Crystal, System, Method, Remark, Result
clean Ru(0001), "ordered monolayer of the carboxylic acid C12H22O2 (R-COOH → RCOO* + ½ H2, R = undec-10-enyl), surface density 3.97 molecules per nm², 1 in each cell", BEEF-vdW on rev-vdW-DF2 geometries, not checked against measurements, "average reaction energy per adsorbate (uncoated surface and gas as reference, negative = favourable) -1.73 eV; work function of the unfunctionalized surface 5.23 eV"
clean β-Ga2O3 (010) surface, "ordered monolayer of the thiol C18H38S (R-SH → RS* + H*, R = octadecyl, H* on a surface anion), surface density 1.46 molecules per nm², 1 in each cell", rev-vdW-DF2, "not checked against measurements; the uncoated surface has a lower, rebuilt form; includes a rearrangement of the surface", "average reaction energy per adsorbate (uncoated surface and gas as reference, negative = favourable) -4.16 eV; monolayer formation energy per unit area from the uncoated surface and the gas (negative if favourable) -6.1 eV/nm²"
Si(111):H (1 H per topmost Si), "ordered monolayer of the alkene C9H10 (Si-H* + R-CH=CH2 → Si-CH2CH2R*, R = benzyl), surface density 3.91 molecules per nm², 2 in each cell", BEEF-vdW on rev-vdW-DF2 geometries, not checked against measurements, "average reaction energy per adsorbate (uncoated surface and gas as reference, negative = favourable) -1.44 eV"
clean RuO2(110) surface, "ordered monolayer of the phosphonic acid C6H7O3P (R-PO(OH)2 → RPO3H* + H*, R = phenyl, H* on a surface anion), surface density 5.1 molecules per nm², 2 in each cell", BEEF-vdW on rev-vdW-DF2 geometries, "not checked against measurements; r2SCAN+rVV10's magnetism here may be an artefact; not every molecule is bonded to the surface; protons moved, so the layer isn't quite the equation's product; without spin, though the layer may be magnetic", "average reaction energy per adsorbate (uncoated surface and gas as reference, negative = favourable) -1.71 eV"
clean Ag(111), "ordered monolayer of the phosphonic acid C11H26NO3P (R-PO(OH)2 → RPO3H* + ½ H2, R = 11-aminoundecyl), surface density 4.63 molecules per nm², 1 in each cell", BEEF-vdW on rev-vdW-DF2 geometries, not checked against measurements, "average reaction energy per adsorbate (uncoated surface and gas as reference, negative = favourable) -1.30 eV; work function of the unfunctionalized surface 4.65 eV"
(001) face of bare monoclinic HfO2, "ordered monolayer of the thiol C6HF5S (R-SH → RS* + H*, R = pentafluorophenyl, H* on a surface anion), surface density 1.9 molecules per nm², 1 in each cell", optB88-vdW on rev-vdW-DF2 geometries, not checked against measurements; the surface may rebuild to a lower form; the reference surface relaxed to a lower form, "average reaction energy per adsorbate (uncoated surface and gas as reference, negative = favourable) -2.26 eV"
clean Al(111), "ordered monolayer of the thiol C11H22S (R-SH → RS* + ½ H2, R = undec-10-enyl), surface density 3.63 molecules per nm², 1 in each cell", BEEF-vdW on rev-vdW-DF2 geometries, not checked against measurements; a thicker slab binds a little more weakly, "average reaction energy per adsorbate (uncoated surface and gas as reference, negative = favourable) -1.75 eV"
clean NiAl(110) surface, "ordered monolayer of the carboxylic acid C12H24O3 (R-COOH → RCOO* + ½ H2, R = 11-hydroxyundecyl), surface density 4.33 molecules per nm², 1 in each cell", rev-vdW-DF2, not checked against measurements, "average reaction energy per adsorbate (uncoated surface and gas as reference, negative = favourable) -2.47 eV; monolayer formation energy per unit area from the uncoated surface and the gas (negative if favourable) -10.7 eV/nm²; work function of the unfunctionalized surface 4.95 eV"